DFT results

GGA-PBEsol predicts that FeNiB [Fmmm] (-1% biaxial strain in the (100) plane) has a length of lattice vector a of 4.189 Å, a cell parameter along the b axis of 6.899 Å, a cell length c of 7.052 Å, a ρ of 8.170 g/cm³, a mean nearest-neighbor separation of 2.107 Å and a shortest center-to-vertex distance in the Ni coordination polyhedron of 2.098 Å.

GGA-PBEsol predicts that InGaSc2N4 [Pm] has a calculated bandgap of 1.61 eV.

PET-OMat-S (machine-learned potential) predicts that Li₂MnFeO₄ [I4̄m2] (-2% uniaxial strain along [110]) has a cell volume per atom of 9.2 Å³/atom.

DFT-LDA gives Cu₃Ni [I4/mmm] (+2% uniaxial strain along [100]) a Fermi velocity averaged over the Fermi surface of 5.647 10⁵ m/s, an E_strain of 1.512 meV per atom and a uniaxial tensile stress (negative in compression) of 2.304 GPa.